Computed values

Q: What does r²SCAN give for orthorhombic Hf3NTi (Amm2, orthorhombic)?
A: The near-Fermi-level density of states (DOS, window half-width ≈ 0.4 eV) is 0.631 states/eV per atom.